otherwise H-passivated Si(001)-(2×1) surface, band of the wag of GeH2 bonded to two Si (mixed with the twist of GeH2 bonded to two Si; one mode per cell) at the reacting site before the step Cl* + H* → HCl(g) (with one atom from each of two neighbouring top atoms that aren't dimerised (SiH-Cl and GeH-H); each site atom also has an outer H), 2.4 nm² cell | GGA-PBEsol (remark: not checked against measurements; rough, from few k-points) | integrated IR absorption intensity per cell, summed over both in-plane polarisations 420 km/mol
α-cristobalite SiO₂(101) slab bearing 4.9 single silanols (≡Si-OH) per square nanometer of surface, band of the Si-O stretch of OH bonded to Si (mixed with the motion of the slab's own bonds; one mode per cell) at the reacting site after the step O-H* + SiMe3Cl → O-SiMe2Cl* + CH4, 1.6 nm² cell | r²SCAN+rVV10 (remark: not checked against measurements; the product may have lower forms) | per-cell infrared absorption intensity for light polarized normal to the surface 18 km/mol